{"formula": "β-Si3N4(0001) with 6.0 NH2/nm² and 6.0 NH/nm²", "case": "band of the scissor of NH2 bonded to Si (mixed with the scissor of NH2 bonded to Hf; one mode per cell) at the reacting site before the step N-Hf(NH2)(NMe2)2* + NH3 → N-Hf(NH2)2(NMe2)* + HNMe2 (earlier: Hf(NMe2)4 binds at N-H and loses NMe2 as HNMe2, then NH3 replaces the grafted group's NMe2 with NH2, releasing HNMe2), simulation cell of 1.5 nm²", "xc": "DFT (PBEsol)", "remark": "not checked against measurements", "infrared intensity (per cell, field normal to the surface) [km/mol]": 0.8}
{"formula": "bare molybdenum (110) substrate", "case": "band of the up-and-down vibration of H bonded to three Mo (mixed with the in-plane vibration of H bonded to three Mo; one mode per cell) at the reacting site after the step OH* → O* + H* (earlier: OH is adsorbed alone), simulation cell of 1.1 nm²", "xc": "DFT (PBEsol)", "remark": "not checked against measurements; the product may have lower forms", "infrared intensity (per cell, field normal to the surface) [km/mol]": 0.8}
{"formula": "bare ruthenium (0001) substrate", "case": "band of the skeletal bend at N bonded to two C and two Ru (mixed with the antisymmetric Ru-N stretch of N bonded to two C and two Ru; skeletal bend at Ru bonded to N and 9 Ru; the lower in wavenumber of 2 such; one mode per cell) at the reacting site before the step SiMe3* → SiMe2* + Me* (earlier: SiMe3(NMe2) dissociates at its bond to NMe2), simulation cell of 1.0 nm²", "xc": "r²SCAN+rVV10", "remark": "not checked against measurements", "infrared intensity (per cell, field normal to the surface) [km/mol]": 0.0}
{"formula": "α-cristobalite SiO2(101) with 4.9 single silanols per nm²", "case": "band of the O-H stretch of hydrogen-bonded OH bonded to Hf and Si (one mode per cell) at the reacting site after the step O-H* + HfBr4 → O-HfBr3* + HBr, 1.6 nm² cell", "xc": "rev-vdW-DF2", "remark": "not checked against measurements; the product may have lower forms", "infrared intensity (per cell, field normal to the surface) [km/mol]": 0.7}